Computed values

Q: What does PBEsol+DMFT give for FeNi₂Ta (P4/mmm)?
A: The largest screened d-shell local moment in the paramagnetic phase is 0.587 μB, the largest instantaneous d-shell magnetic moment is 1.789 μB and the mass enhancement m*/m is 1.617.

Q: What does PBEsol+DMFT give for LiRuS₃ (R3̄)?
A: The largest screened d-shell local moment in the paramagnetic phase is 0.211 μB, the largest instantaneous d-shell magnetic moment is 1.571 μB and the mass enhancement m*/m is 1.149.